Calculations on S_O (site 1 of 3) in calcium selenate (CaSeO₄) [Cmce, #64] (1 out of 16) with hybrid DFT (HSE06) yield a substitution energy of 2.63 eV. Calculations on I_Se (site 1 of 2) in Cu₃PS₂Se₂ [Pmn2₁, #31] (1 out of 8) with r2SCAN+D4 (remark: doubtful: it includes the strain energy of another functional's geometry) yield a substitution energy of 1.00 eV. Calculations on La substituting for Sr in Sr3ScRhO6 [R-3c] (1 in 12) with DFT-PBEsol yield a substitution energy of 0.10 eV. With WC, we obtain for Sb substituting for Te in Hg2SeTe [I-42d] (1 in 8) (remark: doubtful: it includes the strain energy of another functional's geometry) a substitution energy of 0.98 eV. Calculations on In_Pb (site 1 of 6) in Pb₆SSe₂Te₃ [P3m1, #156] (1 out of 18) with DFT (LDA) (remark: doubtful: it includes the strain energy of another functional's geometry) yield a substitution energy of 0.58 eV. With r2SCAN+SOC, we obtain for N_C (site 2 of 4) in Ti₂Hf₅C₇ [C2/m, #12] (1 out of 21) (remark: doubtful: it includes the strain energy of another functional's geometry) a substitution energy of -2.23 eV. Calculations on N substituting for C in TiCrC2 [P63/mmc] (1 in 16) with hybrid DFT (HSE06) (remark: doubtful: it includes the strain energy of another functional's geometry) yield a substitution energy of -1.09 eV. Calculations on Mn_Ni (site 2 of 4) in Ni₇Sc₃P₄ [C2/m, #12] (1 out of 14) with SevenNet-l3i5 (machine-learned potential) yield a substitution energy of 0.39 eV.